First-principles data

Calculations on trigonal Ti₂TaMo₃ [P3m1, trigonal] with PBEsol yield an elastic constant C33 of 314.7 GPa, an elastic constant C44 of 73.71 GPa, a Poisson's ratio (Hill average) of 0.355, a longitudinal speed of sound in a polycrystal of 5.476 km/s, a transverse speed of sound in a polycrystal of 2.599 km/s and an elastic Debye temperature of 347.2 K.
Calculations on the tetragonal AgZn₂BO₄ (100) surface [I4̄2m, tetragonal] (11.8 Å thick film) with HSE06 yield a theoretical smallest direct gap of 2.137 eV.
With LDA, we obtain for the (101) surface of U2BiN2 [I4/mmm] (7.4 Å film) a net magnetic moment of 0.6 μB/atom.
With PET-OMat-S (machine-learned potential), we obtain for tetragonal CrIr₂Zn [P4/mmm, tetragonal] a formation energy of -0.2 eV/atom.
With PBEsol, we obtain for rhombohedral Ti₂CAs [R3̄m, rhombohedral] a formation energy of -0.9 eV/atom.
Calculations on Pt substituting for Te (4-fold site) in Ga2Te5 [I4/m] (1 in 20) with PBEsol yield a substitution energy of -0.2 eV.
With r2SCAN+D3(BJ), we obtain for a freestanding sheet of hexagonal ZrSeTe [P6₃mc, hexagonal] (2 layers thick) an electron affinity of 4.9 eV.
With r2SCAN, we obtain for the trigonal TaVN (112̄0) surface [P3m1, trigonal] (7.5 Å thick film) a work function of 3.7 eV.
With LDA, we obtain for the tetragonal Sc₂Pt₂In (100) surface [P4/mbm, tetragonal] (11.3 Å thick film) (remark: doubtful: it includes the strain energy of another functional's geometry) a surface energy of 1.8 J/m2.
With HSE06, we obtain for a neutral molybdenum-on-selenium antisite (next to 2 Mo and 1 Nb) in triclinic NbMoS₂Se₂ [P1̄, triclinic] (calculated in a cell of 24 atoms) a density of states within about 0.4 eV of the Fermi level of 0.272 states/eV per atom.
With HISS+SOC, we obtain for the cubic Ba₂CaTeO₆ (110) surface [Fm3̄m, cubic] (8.9 Å thick film) a theoretical band gap of 4.4 eV.
Calculations on orthorhombic MgCu₂SiTe₂S₂ [Pmn2₁, orthorhombic] with PBEsol yield a volume of 22 Å³/atom.
With rVV10, we obtain for yttrium substituting for vanadium (5-fold site) in triclinic divanadium pentoxide (V₂O₅) [P1̄, triclinic] (site fraction 1/8) a lattice constant a of 4.206 Å, a lattice constant b of 6.654 Å, a lattice constant c of 6.873 Å, a mean distance from the doped site to its 5 nearest neighbours of 2.239 Å and a change in volume per atom of 1.395 %.
With r2SCAN, we obtain for the tetragonal LiYS₂ (110) surface [I4₁/amd, tetragonal] (9.5 Å thick film) an ionization energy of 5.0 eV.
Calculations on monoclinic In₂AlPSbAs [Pm, monoclinic] with r2SCAN yield a hole mass (harmonic mean over directions) of 0.119 m_e, a median energy of the optical transitions of 3.974 eV and an energy of mixing from In2AlPAs2 and In2AlPSb2 in the Pm structure of 4.465 meV/atom.
With PBEsol+D3, we obtain for a neutral phosphorus vacancy defect (9-fold site) in monoclinic Cs₃RbAg₂P₂ [Pm, monoclinic] (32-site supercell, all Δμ = 0 relative to the elemental phases) (remark: doubtful: it includes the strain energy of another functional's geometry) a formation energy of 3.2 eV.
Calculations on hexagonal V₃Se₄ [P6₃/m, hexagonal] with PET-OMat-S (machine-learned potential) yield a formation energy of -0.7 eV/atom.
With HSE06, we obtain for a neutral iridium-on-gallium antisite in cubic Ir₇Ga [Fm3̄m, cubic] (calculated in a cell of 32 atoms) a density of states within about 0.4 eV of the Fermi level of 0.538 states/eV per atom.
Calculations on a film with its surfaces parallel to the (101̄0) planes of Au₅Al (thickness ≈ 13 Å, indexed as {11-20} in the underlying hexagonal cell, Cu substituted for the outermost Au) with PBEsol yield a density of states within about 0.2 eV of the Fermi level of 0.368 states/eV per atom.
Calculations on monoclinic H₂V₂O₅ [C2/m, monoclinic] with r2SCAN+D3(BJ) yield a volume of 9 Å³/atom.
Calculations on the rhombohedral MgSc₂Pd₄Sn (112̄0) surface [R3̄m, rhombohedral] (6.8 Å thick film) with PBEsol yield a work function of 4.1 eV.
Calculations on lead substituting for germanium (site 1 of 3) in monoclinic ordered Sn₀.₄Ge₀.₃Si₀.₃ [Cm, monoclinic] (site fraction 1/9) with r2SCAN (remark: doubtful: it includes the strain energy of another functional's geometry) yield a substitution energy of 0.2 eV.
Calculations on monoclinic NbPtGe [P2₁/m, monoclinic] with MACE-MPA-0 (machine-learned potential) yield a bulk modulus of 214 GPa.
With SevenNet-0 (machine-learned potential), we obtain for monoclinic Ag₂GeTe₃ [Cc, monoclinic] a formation energy of -0.1 eV/atom.